At the HSE06 level, Ga₂AgZr (P4/mmm) (+1.5% biaxial strain in the (001) plane) shows a volume of 17.9 A^3/atom.
According to LDA, TaVCSe₂ (P3m1) (-0.75% biaxial strain in the (11-20) plane) has a volume of 15.1 A^3/atom.
According to GGA-PBEsol, GaAl₂B₆ (R-3m) has a volume of 8.8 A^3/atom.
According to GGA-PBEsol, GaIn₄LuN₆ (C2/m) has a volume of 12.2 A^3/atom.